First-principles data

compound & space group & method & calculated energy gap [eV] \\
\hline
K$_{3}$AsSe$_{4}$ & Pnma, orthorhombic & HSE & 2.2 \\
Li$_{13}$Si$_{4}$ & Pbam, orthorhombic & HSE & 0.0 \\